Simulation summary

HSE06 run on LiAgAl2S4 [I-4] finished: E_form = -1.17 eV atom⁻¹
AM05 run on Mg₂CdZn₂Te₅ [I4̄m2, tetragonal] (remark: doubtful: it includes the strain energy of another functional's geometry) finished: E_form = -0.49 eV atom⁻¹
HSE06 run on Ta2Mo4RuIr [Pmmm] finished: E_form = -0.15 eV atom⁻¹
SevenNet-l3i5 (machine-learned potential) run on WCuAl [P3₁12, trigonal] finished: E_form = 0.05 eV atom⁻¹
r²SCAN run on BaPbZr₂O₆ [R3, rhombohedral] finished: E_form = -3.12 eV atom⁻¹
PBEsol+D3 run on InGa₂AlO₆ [C2/c, monoclinic] (remark: doubtful: it includes the strain energy of another functional's geometry) finished: E_form = -2.12 eV atom⁻¹
SCAN+rVV10 run on HgZnTe2 [I-42d] finished: E_form = -0.29 eV atom⁻¹
r2SCAN+rVV10 run on Lu₈O₈H₅F₃ [R3m, rhombohedral] finished: E_form = -3.13 eV atom⁻¹